Calculations on the orthorhombic ordered Cd₀.₂Hg₀.₄Zn₀.₄Se (100) surface in Imm2 (6.2 Å thick layer) with PBEsol yield an electron affinity of 4.33 eV. With r2SCAN+rVV10, we obtain for the (001) surface of Sn2GeSi in P21/m (20.9 Å film, hydrogen-capped) an electron affinity of 4.06 eV. With r2SCAN+D3(BJ)-ATM+SOC, we obtain for the stannite CuZn₂InS₄ (100) surface (10.8 Å thick layer) an electron affinity of 3.56 eV. With LDA, we obtain for the monoclinic In₅NP₃As (010) surface in Cm (6.1 Å thick layer) an electron affinity of 4.54 eV.